{"compound": "SF6 on hydroxylated rutile SnO2(110) (4.7 terminal OH, 4.7 bridging OH per nm²)", "system": "molecular adsorption, coverage 0.78 nm⁻²", "method": "r2SCAN+rVV10", "d_min(F_ads···H_surf), nonbonded [angstrom]": 2.48, "maximum adsorption-induced S–F bond length change [angstrom]": 0.002}
{"compound": "CF4 on amorphous SiO2 with 4.1 Si-CH3 groups/nm²", "system": "molecular adsorption, coverage 0.69 nm⁻²", "method": "r2SCAN+rVV10", "remark": "one small patch, and a learned potential made the glass", "d_min(F_ads···H_surf), nonbonded [angstrom]": 2.55, "maximum adsorption-induced C–F bond length change [angstrom]": -0.006}